Computed values

layered hexagonal (held flat) AlN, clamped to the wurtzite phase's (0001) plane at 0% biaxial strain; r²SCAN (remark: not checked against measurements); relative energy with respect to the wurtzite film: 440.3 meV per formula unit
layered-hexagonal ZnO with zero layer buckling imposed, film constrained in plane to the (0001) net of the wurtzite phase, equibiaxial strain +2%; LDA (remark: not checked against measurements); relative energy with respect to the wurtzite film: 166.5 meV per formula unit
AlN, layered hexagonal, buckling suppressed by constraint, Sc dopant on 16.7% of cation sites, wz (0001) in-plane lattice, ε∥ = -1%, 1 SQS, Al40Sc8N48; PBEsol (remark: not checked against measurements); relative energy with respect to the wurtzite film: 364.3 meV per formula unit
GaN, layered hexagonal, buckling suppressed by constraint, B dopant on 8.33% of cation sites, wz (0001) in-plane lattice, ε∥ = +3%, 1 SQS, Ga44B4N48; LDA (remark: not checked against measurements); relative energy with respect to the wurtzite film: 392.3 meV per formula unit
layered hexagonal (held flat) AlN with In on 33.3% of the cation sites, clamped to the wurtzite phase's (0001) plane at -3% biaxial strain, one quasi-random Al32In16N48 cell; PBEsol (remark: not checked against measurements); relative energy with respect to the wurtzite film: 655.8 meV per formula unit
layered hexagonal (held flat) AlN with Lu on 8.33% of the cation sites, clamped to the wurtzite phase's (0001) plane at +1% biaxial strain, one quasi-random Al44Lu4N48 cell; PBEsol (remark: not checked against measurements); relative energy with respect to the wurtzite film: 290.3 meV per formula unit
layered hexagonal (held flat) Al0.67Sc0.33N with Ga on 16.7% of the cation sites, clamped to the wurtzite phase's (0001) plane at -2% biaxial strain, one quasi-random Al24Sc16Ga8N48 cell; HSE06 on r2SCAN+rVV10 geometries (remark: not checked against measurements); relative energy with respect to the wurtzite film: 410.1 meV per formula unit
ZnO, layered hexagonal, buckling suppressed by constraint, Mg dopant on 16.7% of cation sites, wz (0001) in-plane lattice, ε∥ = -3%, 1 SQS, Zn40Mg8O48; PBEsol (remark: not checked against measurements); relative energy with respect to the wurtzite film: 345.1 meV per formula unit
layered hexagonal (held flat) GaN with Y on 8.33% of the cation sites, clamped to the wurtzite phase's (0001) plane at -1% biaxial strain, one quasi-random Ga44Y4N48 cell; r2SCAN+rVV10 (remark: not checked against measurements); relative energy with respect to the wurtzite film: 554.8 meV per formula unit
layered hexagonal AlN co-doped with 8.33 cat% Ca and 8.33 cat% Si, held flat, wz (0001) in-plane lattice, ε∥ = +1%, 1 SQS, Al40Ca4Si4N48; r2SCAN+rVV10 (remark: not checked against measurements); relative energy with respect to the wurtzite film: 391.9 meV per formula unit
AlN, layered hexagonal, buckling suppressed by constraint, Gd dopant on 33.3% of cation sites, wz (0001) in-plane lattice, ε∥ = +2%, 1 SQS, Al32Gd16N48; PBEsol (remark: not checked against measurements); relative energy with respect to the wurtzite film: 245.3 meV per formula unit
Al0.67Sc0.33N, layered hexagonal, buckling suppressed by constraint, La dopant on 16.7% of cation sites, wz (0001) in-plane lattice, ε∥ = +1%, 1 SQS, Al24Sc16La8N48; r2SCAN+rVV10 (remark: not checked against measurements); relative energy with respect to the wurtzite film: 213.1 meV per formula unit
ZnO, layered hexagonal, buckling suppressed by constraint, Mg dopant on 66.7% of cation sites, wz (0001) in-plane lattice, ε∥ = +2%, 1 SQS, Mg32Zn16O48; LDA (remark: not checked against measurements); relative energy with respect to the wurtzite film: 30.0 meV per formula unit
AlN, layered hexagonal, buckling suppressed by constraint, Gd dopant on 8.33% of cation sites, wz (0001) in-plane lattice, ε∥ = -2%, 1 SQS, Al44Gd4N48; LDA (remark: not checked against measurements); relative energy with respect to the wurtzite film: 558.3 meV per formula unit
GaN, layered hexagonal, buckling suppressed by constraint, Sc dopant on 8.33% of cation sites, wz (0001) in-plane lattice, ε∥ = -3%, 1 SQS, Ga44Sc4N48; r²SCAN (remark: not checked against measurements); relative energy with respect to the wurtzite film: 628.7 meV per formula unit
AlN, layered hexagonal, buckling suppressed by constraint, Sc dopant on 8.33% of cation sites, wz (0001) in-plane lattice, ε∥ = +3%, 1 SQS, Al44Sc4N48; r2SCAN+rVV10 (remark: not checked against measurements); relative energy with respect to the wurtzite film: 168.9 meV per formula unit
layered hexagonal (held flat) GaN with B on 16.7% of the cation sites, clamped to the wurtzite phase's (0001) plane at +3% biaxial strain, one quasi-random Ga40B8N48 cell; PBEsol (remark: not checked against measurements); relative energy with respect to the wurtzite film: 359.9 meV per formula unit
layered hexagonal (held flat) GaN with Gd on 16.7% of the cation sites, clamped to the wurtzite phase's (0001) plane at +2% biaxial strain, one quasi-random Ga40Gd8N48 cell; PBEsol (remark: not checked against measurements); relative energy with respect to the wurtzite film: 350.7 meV per formula unit
GaN, layered hexagonal, buckling suppressed by constraint, La dopant on 16.7% of cation sites, wz (0001) in-plane lattice, ε∥ = -2%, 1 SQS, Ga40La8N48; PBEsol (remark: not checked against measurements); relative energy with respect to the wurtzite film: 448.3 meV per formula unit
layered hexagonal (held flat) GaN with In on 33.3% of the cation sites, clamped to the wurtzite phase's (0001) plane at -1% biaxial strain, one quasi-random Ga32In16N48 cell; LDA (remark: not checked against measurements); relative energy with respect to the wurtzite film: 572.8 meV per formula unit
layered hexagonal (held flat) ZnO with Mg on 33.3% of the cation sites, clamped to the wurtzite phase's (0001) plane at +2% biaxial strain, one quasi-random Zn32Mg16O48 cell; LDA (remark: not checked against measurements); relative energy with respect to the wurtzite film: 106.7 meV per formula unit
AlN, layered hexagonal, buckling suppressed by constraint, B dopant on 4.17% of cation sites, wz (0001) in-plane lattice, ε∥ = +2%, 1 SQS, Al46B2N48; HSE06 on r2SCAN+rVV10 geometries (remark: not checked against measurements); relative energy with respect to the wurtzite film: 291.9 meV per formula unit
GaN, layered hexagonal, buckling suppressed by constraint, Sc dopant on 33.3% of cation sites, wz (0001) in-plane lattice, ε∥ = +3%, 1 SQS, Ga32Sc16N48; HSE06 on r2SCAN+rVV10 geometries (remark: not checked against measurements); relative energy with respect to the wurtzite film: 186.3 meV per formula unit
layered hexagonal (held flat) AlN with B on 8.33% of the cation sites, clamped to the wurtzite phase's (0001) plane at +3% biaxial strain, one quasi-random Al44B4N48 cell; r²SCAN (remark: not checked against measurements); relative energy with respect to the wurtzite film: 238.7 meV per formula unit